Calculated properties

According to r²SCAN+SOC, IrAgCu2Al4 in P3m1, no. 156 has a density of states within about 0.4 eV of the Fermi level of 0.225 states/eV per atom.
At the r²SCAN level, the (001) surface of LiTiSi2O6 in C2/c (9.9 Å film) shows a mean distance to the nearest neighbour of 1.684 Å, a distance between the film's outermost nuclei of 8.908 Å and a shortest distance between two atoms of 1.552 Å.
At the HISS level, CuZnGaSe3 in Cm, no. 8 shows a calculated smallest direct gap of 1.616 eV.
According to r²SCAN, the point defect Zn_Cu in ZrAuCu in P-6m2, no. 187 (substitution level 1/12) has a substitution energy of -0.42 eV.
At the SevenNet-l3i5 (machine-learned potential) level, Y4CoPd in C2/c shows a formation energy of -0.39 eV/atom.
At the HSE level, AgGa2S3I in P1 shows a calculated widest gap near the Fermi level of 2.120 eV and a calculated gap between filled and empty levels of 2.120 eV.
At the r²SCAN level, a (001) slab of Hf2Ta3 (approximately 9 Å thick, {433} in cubic notation, with titanium replacing the outermost hafnium) shows a work function of 3.61 eV.
At the GGA-PBEsol level, the point defect Ta_Hf (site 2 of 4) in ordered Hf4.5Ti0.5In in P4/mmm, no. 123 (substitution level 1/18) shows a substitution energy of 0.52 eV.
At the PBEsol+DMFT level, the point defect As_Se (next to 1 Cu, 2 Mn and 1 Rh) in CuMnRhSe4 in Imma, no. 74 (substitution level 1/16) (remark: not the ground state) shows a largest lasting moment of a d shell in the paramagnet of 3.384 μB and a largest instantaneous moment of a d shell of 3.593 μB.
At the r²SCAN level, the point defect F_i× in SrRhO6I in P312, no. 149 (calculated in a cell of 27 atoms) shows a net spin moment of the cell of 1 μB and a largest spin moment on one atom of 0.198 μB.
According to r²SCAN+D3(BJ), stannic sulfide in C2/m, no. 12 has a lattice constant a of 10.69 Å, a lattice constant b of 6.445 Å and a lattice constant c of 6.273 Å.
At the LDA level, the point defect V_K× (6-fold site) in K2SnSe3 in P-1, no. 2 (36-atom supercell, elemental reference states) (remark: doubtful: it includes the strain energy of another functional's geometry) shows a formation energy of 3.62 eV.
According to PET-MAD-S 1.6 (machine-learned potential), ScRhPtSn in I-4m2 (remark: without LO-TO splitting) has a highest zone-center phonon of 250 cm-1.
At the r²SCAN level, a neutral Ga vacancy (site 2 of 3) in Ga3AlP3As in Pmm2 (32-atom cell, from the pure elements) shows a formation energy of 4.75 eV.
At the LDA level, a (100) film of Mo2CoB2 (about 11 Å thick) shows a work function of 4.75 eV.
At the r²SCAN+D3(BJ)-ATM level, a (010)-oriented TiAg2Cu3Al4 surface in Cm, no. 8 (thickness t = 6.2 Å) shows a surface energy of 1.37 J/m2.